Compound  Space group  Case  Functional  Remark  Result
CH3CH(CH3)OH* dissociation to CH3CH(CH2)OH* and H* on the Mo(110) surface at a Cp precoverage of 2.3 nm⁻²  -  A = 1.75 nm²  rev-vdW-DF2  this method missed its lab check on clean surfaces' barriers; the clean surface's cell may differ in width  transition-state destabilization relative to the clean surface, both energies referenced to the gas (positive = less stable) 0.27 eV
4H-SiC  -  titanium–scandium complex (Ti_Si–Sc_Si), 4H polytype, charge -1, on the Si site with 4 C at 1.88 to 1.89 Å, atom: C with 2 Si at 1.81 to 1.82 Å, 1 Ti at 1.92 Å and 1 Sc at 2.10 Å, 1.9 Å from the defect  PBEsol ΔSCF on r2SCAN geometries  such values missed their lab check  C 1s XPS chemical shift vs. the equivalent site in the defect-free crystal -1.49 eV; C 1s binding energy minus its site-averaged value in the defect-free lattice -1.52 eV
cubic CoFe  #221  shear plane (112), shear direction [-1-11], remaining stresses zero  PBEsol  -  smallest cobalt–cobalt separation at maximum stress between atoms that were neighbours at zero strain 2.66 Å; largest separation of initially neighboring cobalt atoms at the highest stress reached 3.11 Å; smallest iron–iron separation at maximum stress between atoms that were neighbours at zero strain 2.66 Å; largest separation of initially neighboring iron atoms at the highest stress reached 3.11 Å; shortest Co–Fe bond length at peak stress among bonds present in the unstrained crystal 2.4 Å; largest separation of initially neighbouring cobalt and iron atoms at the highest stress reached 2.47 Å
alpha-Al2O3  -  technetium atom occupying an aluminum lattice site, ground-state structure at each charge state q  r2SCAN  the supercell may bias an open shell's anisotropy; not checked against measurements  ∂E^f/∂ε_biax, (001) plane, tensile ε > 0, q = -1, EF = VBM -320 meV/%; linear coefficient of E_f(ε) for uniaxial stress in the [100] direction, ε > 0 in tension, charge state -1, εF at the VBM -113 meV/%
non-crystalline In–Ga–Zn oxide with [In]:[Ga]:[Zn] = 1:3:2  -  Ga atom (bonded to 4 O; 3.69 Å from the defect) at interstitial H (charge -1; as H on metal; nearest metals Ga at 1.6 Å, Zn at 1.8 Å, Ga at 3.1 Å, In at 3.2 Å and Ga at 3.3 Å)  r2SCAN  not checked against measurements; a learned potential made the glass; usually not the lowest form at this charge; without the cell's charged background, about 0.2 eV higher per unit of positive charge; with the core hole its sign may differ  initial-state ΔBE(Ga 1s) vs. the Ga mean in the defect-free film -0.13 eV; defect-induced initial-state shift in the Ga 1s binding energy of the same atom -0.10 eV
amorphous Ga-Zn oxide (Ga:Zn = 5:1)  -  Zn atom (neighbours O at 1.99, 1.99, 2.01 and 2.48 Å; H at 1.71 Å; nearest metal Ga at 2.82 Å; 1.71 Å from the defect) at interstitial H (charge -1; as H on metal; nearest metals Zn at 1.7 Å, Ga at 1.7 Å, Zn at 2.5 Å, Ga at 2.9 Å and Ga at 3.1 Å)  r2SCAN ΔSCF  not checked against measurements; a learned potential made the glass; usually not the lowest form at this charge; without the cell's charged background, about 0.2 eV higher per unit of positive charge  ΔEB(Zn 2p) with respect to the pristine-film Zn average -0.21 eV
a-InZnO (In:Zn = 5:1)  -  O atom (bonded to 4 In; 3.87 Å from the defect) at interstitial H (charge +1; as a hydroxyl; nearest metals Zn at 2.3 Å, In at 2.4 Å, In at 2.4 Å, In at 2.6 Å and In at 3.7 Å)  HSE06 on r2SCAN geometries  such values missed their lab check; a learned potential made the glass  oxygen-17 quadrupolar coupling C_Q -2.47 MHz
reaction Ni(dmap)2* → Ni(CH3N(CH3)CH2C(CH3)O)(dmap)* + H* on Ni(111)  -  dmap: 1-dimethylamino-2-propoxide  harmonic transition-state theory on r2SCAN+rVV10//rev-vdW-DF2  the same calculation in rev-vdW-DF2 missed its lab check on barriers  log10 k_fwd (s⁻¹) at 200 °C 4.7; log10 k_fwd (s⁻¹) at 300 °C 6.4; log10 k_fwd (s⁻¹) at 400 °C 7.7; common logarithm of the rate constant of the back reaction in s⁻¹ per site, at 300 °C and unit coverages 3.2; log10 of the reactive sticking coefficient at 300 °C 0.0